## ordered Cd0.75Zn0.25S0.25Te0.5Se0.25 in Pm
r²SCAN results
bulk modulus: 48 GPa

## BaCoNiP2 in I-4m2
MACE-MPA-0 (machine-learned potential) results
lowest optical phonon at the zone centre (negative if imaginary): 95.52 cm⁻¹

## WCrB2(110) surface in I41md, 6.4 Å thick
GGA-PBEsol results
surface energy: 3.04 J/m²

## YRh4Si2 in P42/mnm, neutral Y vacancy, 28-atom cell
GGA-PBEsol results
density of states within about 0.4 eV of the Fermi level: 0.736 states/eV per atom

## LaPdGa in P-6m2
GGA-PBEsol results
density of states within about 0.4 eV of the Fermi level: 0.763 states/eV per atom

## AuAsO3 in C2/m, (100) surface, 9.7 Å film
HLE17 results
electron affinity: 7.29 eV

## CaSnO3, (110) surface slab, ~12 Å thick, indexed on the ordered crystal's axes, outermost Ca replaced by Sr
GGA-PBEsol results
mean distance to the nearest neighbour: 2.092 Å
height between the outermost atoms: 11.34 Å
distance from a replaced site to the nearest atom of the rest of the film: 2.323 Å

## Cu3Au-type TaIr3, rhodium-on-iridium substitution (RhIr), 1-in-24 replacement
optB88-vdW results
remark: doubtful: it includes the strain energy of another functional's geometry
substitution energy: 0.08 eV

## ordered Cs0.5Rb0.5NaS in P4mm, neutral sodium vacancy (VNa), simulation box of 48 atoms
r2SCAN+D4 results
remark: doubtful: the moment doesn't fit the electron count, so bands are partly filled on this k-mesh
net spin moment of the cell: 0.633 μB
largest spin moment on one atom: 0.108 μB

## NaCl-type NpN(001) surface, 14.4 Å thick
GGA-PBEsol results
density of states within about 0.2 eV of the Fermi level: 2.299 states/eV per atom
spin polarisation near the Fermi level: 78.96 %

## FeGe2, (100) surface slab, ~9 Å thick, outermost Ge replaced by Pb
HSE results
computed band gap: 0.00 eV

## RbAlSbH in R3m, (11-20) surface, 17.5 Å film
HSE results
computed band gap: 1.87 eV

## CaCu6Sb4 in P3, neutral Sb vacancy (7-fold site), 33-atom cell, from the pure elements
PET-MAD-S 1.6 (machine-learned potential) results
formation energy: 0.96 eV

## VCrIr6 in P-6m2, Pd substituting for Ir (site 2 of 2), 1 in 18
PET-OMat-S (machine-learned potential) results
substitution energy: 0.65 eV

## Y3LuZn4P4O4 in Pm
GGA-PBEsol results
hole mass (harmonic mean over directions): 0.341 m_e
energy of mixing from LuZnPO and YZnPO in the R-3m structure: 0.384 meV/atom

## Nb3Ru in P4/mmm, neutral ruthenium vacancy (VRu), simulation box of 32 atoms
optB88-vdW results
density of states within about 0.4 eV of the Fermi level: 0.740 states/eV per atom